a calculation of effective masses (r2SCAN on HSE06's structure, without spin-orbit coupling) run on Cd4Te3S (R3m) finished: splitting between the spin-up and spin-down conduction band minima = 0.00 eV, CB to CB+1 separation ΔE at the CBM k-point = 1.48 eV, closest approach in energy of the top valence band to the next lower band around the VBM = 0.00 eV, minimum eigenvalue of the hole effective-mass tensor = 0.50 m0, largest principal effective mass of holes = 6.08 m0, absolute VBM offset between spin channels = 0.00 eV
a calculation of effective masses (r2SCAN on HSE06's structure, without spin-orbit coupling) run on zircon-type yttrium phosphate finished: splitting between the spin-up and spin-down conduction band minima = 0.00 eV, CB to CB+1 separation ΔE at the CBM k-point = 0.39 eV, closest approach in energy of the top valence band to the next lower band around the VBM = 0.07 eV, minimum eigenvalue of the hole effective-mass tensor = 2.35 m0, largest principal effective mass of holes = 8.47 m0, absolute VBM offset between spin channels = 0.00 eV
a calculation of effective masses (r2SCAN on HSE06's structure, without spin-orbit coupling) run on spinel Y2CdS4 finished: splitting between the spin-up and spin-down conduction band minima = 0.00 eV, CB to CB+1 separation ΔE at the CBM k-point = 1.17 eV, closest approach in energy of the top valence band to the next lower band around the VBM = 0.00 eV, minimum eigenvalue of the hole effective-mass tensor = 1.10 m0, largest principal effective mass of holes = 1.10 m0, absolute VBM offset between spin channels = 0.00 eV
a calculation of effective masses (r2SCAN on HSE06's structure, without spin-orbit coupling) run on Ca7Mo4O19 (C2/m) finished: splitting between the spin-up and spin-down conduction band minima = 0.00 eV, CB to CB+1 separation ΔE at the CBM k-point = 0.12 eV, closest approach in energy of the top valence band to the next lower band around the VBM = 0.01 eV, minimum eigenvalue of the hole effective-mass tensor = 3.50 m0, largest principal effective mass of holes = 13.42 m0, absolute VBM offset between spin channels = 0.00 eV